Within r²SCAN+rVV10, monoclinic C7H6AgI2NS (#14) is found to have a 4d orbital population per Ag atom (occupied states) of 9.9, a centroid of the occupied Ag 4d PDOS (E_VBM = 0) of -2.62 eV, a 2p orbital population per C atom (occupied states) of 2.7, a centroid of the occupied C 2p PDOS (E_VBM = 0) of -5.71 eV, a 2p orbital population per N atom (occupied states) of 3.0 and a centroid of the occupied N 2p PDOS (E_VBM = 0) of -7.61 eV.